Simulation summary

* LiNdSe2 (R-3m): DD-RSH-CAM (remark: 4f levels left out) calculated excess of the least direct gap over the band gap by DD-RSH-CAM 1.10 eV
* AlBO3 (C2/c): DD-RSH-CAM calculated excess of the least direct gap over the band gap by DD-RSH-CAM 0.23 eV
* Sc4Se3SCl4 (P21/m): DD-RSH-CAM with spin-orbit coupling calculated excess of the least direct gap over the band gap by DD-RSH-CAM 0.09 eV
* LaAlSi2S6 (R3): DD-RSH-CAM with spin-orbit coupling calculated excess of the least direct gap over the band gap by DD-RSH-CAM 0.00 eV
* LaSb3O6(PO4)2 (R-3m): DD-RSH-CAM with spin-orbit coupling calculated excess of the least direct gap over the band gap by DD-RSH-CAM 0.00 eV
* Ba3MgCdAs2Se2 (R3m): DD-RSH-CAM with spin-orbit coupling calculated excess of the least direct gap over the band gap by DD-RSH-CAM 0.06 eV
* dysprosium scandium aluminum oxide (Dy2ScAlO6) (P21/c): DD-RSH-CAM (remark: 4f levels left out) calculated excess of the least direct gap over the band gap by DD-RSH-CAM 0.14 eV
* SrAgSF (P4/nmm): DD-RSH-CAM with spin-orbit coupling calculated excess of the least direct gap over the band gap by DD-RSH-CAM 0.00 eV
* Be2AsN3 (Cmc21): DD-RSH-CAM with spin-orbit coupling calculated excess of the least direct gap over the band gap by DD-RSH-CAM 0.31 eV
* lithium bismuth sulfide (LiBiS2) (Fd-3m): DD-RSH-CAM with spin-orbit coupling calculated excess of the least direct gap over the band gap by DD-RSH-CAM 0.29 eV
* Li2Ba2AgAsTe2 (P3m1): DD-RSH-CAM with spin-orbit coupling calculated excess of the least direct gap over the band gap by DD-RSH-CAM 0.25 eV
* (NH4)2Cd(NH3)2(C2O4)Cl2 (P-1): DD-RSH-CAM with spin-orbit coupling calculated excess of the least direct gap over the band gap by DD-RSH-CAM 0.34 eV
* AlTaO4 (aluminum tantalate) (C2/m): DD-RSH-CAM with spin-orbit coupling calculated excess of the least direct gap over the band gap by DD-RSH-CAM 0.33 eV
* CaMgSe2 (R-3m): DD-RSH-CAM with spin-orbit coupling calculated excess of the least direct gap over the band gap by DD-RSH-CAM 0.33 eV
* NaSr6O6F (R-3): DD-RSH-CAM with spin-orbit coupling calculated excess of the least direct gap over the band gap by DD-RSH-CAM 0.04 eV
* ordered Zn2In0.75Ga1.25O5 (P63/mmc): DD-RSH-CAM with spin-orbit coupling calculated excess of the least direct gap over the band gap by DD-RSH-CAM 0.00 eV